PBEsol ΔSCF on r2SCAN+rVV10 geometries run on bare InP(110), surface In atom (bonded to 3 P, and to O of the adsorbate; 0.5 Å below the adsorbate-free surface's top heavy atom) beside intact adsorbed EtOH, coverage 0.68 per nm² (remark: its lab check passed, but had no case like this; its calibration, in a metal, may not carry over) finished: In 3d5/2 XPS binding energy referred to the vacuum level of the surface before adsorption and calibrated to a single measured peak = 449.21 eV
PBEsol ΔSCF on r2SCAN+rVV10 geometries run on bare bixbyite In2O3(111), surface In atom (bonded to 5 O, and to Cl of the adsorbate; 1.0 Å below the adsorbate-free surface's top heavy atom; one of 2 alike) beside reacted SiMe3Cl (split into C3H9Si (on O) and Cl (on In)), coverage 0.56 per nm² (remark: its lab check passed, but had no case like this; its calibration, in a metal, may not carry over; other products may be lower) finished: In 3d5/2 XPS binding energy referred to the vacuum level of the surface before adsorption and calibrated to a single measured peak = 449.49 eV
PBEsol ΔSCF on r2SCAN+rVV10 geometries run on α-cristobalite SiO2(101) with 4.9 single silanols per nm², In atom (in C6H20InN3; bonded to 3 N, and to 2 O of the surface) of reacted In(NMe2)3 (turned into C6H20InN3 (with H2 from the slab, on O)), coverage 0.61 per nm² (remark: its lab check passed, but had no case like this; its calibration, in a metal, may not carry over; other products may be lower) finished: In 3d5/2 XPS binding energy referred to the vacuum level of the surface before adsorption and calibrated to a single measured peak = 450.56 eV
HSE06 ΔSCF on r2SCAN+rVV10 geometries run on clean amorphous InGaZnO4, surface In atom (bonded to 4 O, and to F of the adsorbate; 1.2 Å below the adsorbate-free surface's top heavy atom) beside intact adsorbed SiF4, surface coverage 0.86 nm⁻² (remark: its lab check passed, but had no case like this; one small patch, and a learned potential made the glass; its calibration, in a metal, may not carry over) finished: In 3d5/2 XPS binding energy referred to the vacuum level of the surface before adsorption and calibrated to a single measured peak = 451.01 eV